DFT results

NaMnSi2O6 clinopyroxene, Ni-for-Mn substitution, 1 of 4 replaced | HSE | calculated largest gap near EF 2.519 eV | calculated energy gap between occupied and unoccupied states 2.519 eV | M_tot per cell 13 μ_B | largest local spin magnetic moment μ_spin 3.470 μ_B
cubic spinel zinc gallium oxide, Rh-for-Zn substitution, 1 of 4 replaced | TASK | calculated largest gap near EF 1.674 eV | calculated energy gap between occupied and unoccupied states 1.674 eV